Computed values

At the PBEsol ΔSCF on r2SCAN+rVV10 geometries level, a Si atom (in C3H9Si; bonded to 3 C, and to O of the surface) of reacted SiHMe3 (split into C3H9Si (on Hf and O) and H (on Hf)) on clean (001)-oriented monoclinic HfO$_{2}$ surface (coverage 0.95 per nm²) (remark: not checked against measurements; the surface is metastable, as it has a lower form; other products may be lower) shows a core-level Si 2p3/2 binding-energy shift (relative to Si bonded to H and 3 C in gaseous SiHMe3) of 0.51 eV.